DFT results

- Y3Sc2InN6 (space group C2/m), ε = +3.6% along [010], all other strain components zero: r2SCAN meta-GGA (remark: without LO-TO splitting) top zone-centre optical mode 600 cm⁻¹
- TiIrRhPt (space group Pmmm), +3% [100] uniaxial strain: r2SCAN meta-GGA (remark: without LO-TO splitting) top zone-centre optical mode 218 cm⁻¹
- Li2TlGaTe4 (space group I-4), -1% [001] uniaxial strain: r2SCAN meta-GGA (remark: without LO-TO splitting) top zone-centre optical mode 328 cm⁻¹
- Pt5S3Se5Te2 (space group P3m1), (0001) plane strained biaxially by -2%: rVV10 (remark: without LO-TO splitting) top zone-centre optical mode 292 cm⁻¹